[RPBE on rescaled rev-vdW-DF2 geometries] atomic oxygen incorporated interstitially just below the Si-terminated (110) facet of Mo3Si, the most weakly bound atom of an adsorbed layer of 4.4 O atoms/nm² (3 per cell), with the others left on the surface, most stable site up to 2.15 Å deep (remark: the same calculation in rev-vdW-DF2 missed its lab check on pure metals; a host atom moved far off its site): energy with respect to surface-adsorbed O = 1.89 eV
[r2SCAN on r2SCAN+rVV10 geometries] free-standing (111) slab of polar orthorhombic (Pca21) HfO2 with 5 cation layers, polar axis c, with 1 HCl taken up on each face per 45 Å² cell (remark: not checked against measurements): parent-crystal ΔE vs. bulk monoclinic (P21/c) = 61.7 meV per cation
[HSE06-D3(BJ)//r2SCAN+rVV10] hydroxylated bixbyite In2O3(111) (3.4 bridging OH nm⁻²), reaction O-H* + Hf(NMe2)4 → O-Hf(NMe2)3* + HNMe2 (first ligand exchange), 1.78 nm² cell (remark: not checked against measurements): adsorption energy of the reactant before it reacts (negative values mean binding) = -2.28 eV, energy of reaction between isolated reactants and isolated products = -1.95 eV, overall reaction energy at the best site found, separated reactants to separated products = -2.16 eV, reaction energy ΔE, separated reactants → adsorbed products (before desorption) = -2.22 eV, desorption energy of the gas-phase product = 0.27 eV
[PBE0-D3(BJ)//ωB97X-D3(BJ)] dissociative electron attachment to gas-phase YI2(OH) forming OH⁻ and YI2 (remark: not checked against measurements): thermochemical reaction threshold ΔE(0 K) = 3.89 eV
[r2SCAN+rVV10] fluorinated (0001)-oriented alpha-phase Al2O3, fluorine areal density 15.3×10¹⁴ cm⁻², ligand transfer F* + AlCl(CH3)2 → Cl* + AlF(CH3)2, which hands Cl to a top Al atom (originally bonded to 3 O and 3 F; already with 1 Cl in place of as many F), 1.37 nm² cell (remark: not checked against measurements; a surface atom is also pulled from its site): reaction energy before product desorption, relative to the separated reactants = 0.54 eV
[r2SCAN on HSE06 geometries] c-Si, Au(Si)–B(Si) center, charge 0, spin 1, about C1 symmetry, nucleus: Si with 3 Si at 2.34 to 2.38 Å and 1 Au at 2.48 Å, 4.06 Å from the atom with the most spin (remark: the ground state is unsure; the isotropic part lacks core polarization): ²⁹Si isotropic hf coupling (Axx + Ayy + Azz)/3 = -55.2 MHz, ²⁹Si anisotropic HFCC A_aniso (A∥ = A_iso + 2A_aniso) = -11.4 MHz
[ωB97M-V//r2SCAN+rVV10] alpha-cristobalite SiO2 (101) surface, single silanol coverage 4.9 /nm², reaction O-SiMe2(NMe2)* + H2 → O-SiHMe2* + HNMe2 (co-reactant's ligand exchange; following O-H* + SiMe2(NMe2)2 → O-SiMe2(NMe2)* + HNMe2; the grafted Si is bonded to one O of the surface), 1.63 nm² cell (remark: r2SCAN+rVV10 missed its lab check on barriers): transition-state energy relative to the adsorbed state = 2.15 eV, energy of the transition state above the separated reactants = 2.07 eV, backward barrier from the adsorbed products = 1.42 eV
[CCSD(T)//ωB97X-D3(BJ)] the gas-phase oxidative addition Mo(CO)5 + H2O → MoH(OH)(CO)5 (remark: the same calculation in ωB97M-V missed its lab check on activation energies; its basis overbinds saddles with such heavy atoms, so the barrier is probably too low): enthalpy of activation at 298 K (singlet pathway, from separated reactants) = 98.5 kJ mol⁻¹
[DFT-r2SCAN] AlN in P63mc, cleavage fracture on a (10-10) plane decorated with Mg_Al substitutional defects, wurtzite structure, 1.62 Mg per nm² or 1 per 4 primitive cells of the plane, neutral cell, cut between atomic planes 1.79 Å apart, with Al and N outermost on both sides: largest local moment μ_max for a cleavage gap opened by 0.25 Å without relaxation = 0.39 μB, largest local moment μ_max for a cleavage gap opened by 0.45 Å without relaxation = 0.42 μB, largest local moment μ_max for a cleavage gap opened by 0.65 Å without relaxation = 0.45 μB, largest local moment μ_max for a cleavage gap opened by 0.9 Å without relaxation = 0.48 μB, largest local moment μ_max for a cleavage gap opened by 1.4 Å without relaxation = 0.52 μB, largest local moment μ_max for a cleavage gap opened by 2.2 Å without relaxation = 0.55 μB
[r2SCAN+rVV10] OH-covered Cu2O(100) (5.6 bridging OH per nm²), a model for native Cu oxide, reaction C4H9S* → C4H8 + SH* at a full inhibitor layer of butanethiol (bound by BuSH + OH* → C4H9S* + H2O; 5.6 per nm²), 1.43 nm² cell: H-S distance of the bond formed in the reaction, in the product geometry = 1.35 Å
[PBE0-D3(BJ)/SMD//B3LYP-D4 with no outer waters] aqueous half-reaction [CrO2F3]⁻ + H2O + 3 H⁺ + 3 e⁻ ⇌ [CrF3(OH)(H2O)2]⁻ (remark: the same calculation in ωB97M-V/SMD missed its lab check; the method's mean absolute error on like measurements is 0.38 V): standard reduction potential E° versus the standard hydrogen electrode = 1.52 V
[r2SCAN-D4//ωB97X-D3(BJ)] gas-phase dissociative electron attachment e⁻ + AlMe2(NHtBu) → AlMe(NHtBu)⁻ + CH3 (remark: not checked against measurements): thermochemical reaction threshold ΔE(0 K) = 2.43 eV
[LAK on r2SCAN geometries] a-InGaZnO4, O atom (bonded to 3 Ga; 2.73 Å from the defect) at an O vacancy (charge 0; the missing O was bonded to 1 In, 2 Ga and 1 Zn; nearest metals In at 1.6 Å, Zn at 2.0 Å, Ga at 2.3 Å, Ga at 2.5 Å and Ga at 2.8 Å) (remark: such values missed their lab check; a learned potential made the glass): ¹⁷O quadrupole coupling constant (C_Q) = 5.33 MHz
[TASK on r2SCAN geometries] InGaZnO4 (R3m) with [Al_Zn] = 4.9×10²⁰ cm⁻³ (4% of all Zn sites), crystal with Ga and Zn in separate layers, periodic array of neutral dopants, at the undoped r2SCAN lattice, no spin-orbit coupling (remark: not checked against measurements): calculated undoped band-gap energy Eg0 = 2.669 eV
[B2GP-PLYP-D3(BJ)//ωB97X-D3(BJ)] gaseous [GaI3]2, name: gallium triiodide dimer (remark: not checked against measurements): ionization energy (adiabatic, cation rearranged) = 8.37 eV, adiabatic electron affinity (AEA) for forming the rearranged anion = 2.59 eV
[RPBE] Co in P63/mmc, O–vacancy complex, ferromagnetic (remark: not checked against measurements): log10 of the vacancy concentration per host atom required to trap 50% of the O at 100 °C = -15.5, log10 of the vacancy concentration per host atom required to trap 50% of the O at 400 °C = -9.0, log10 of the vacancy concentration per host atom required to trap 50% of the O at 800 °C = -6.0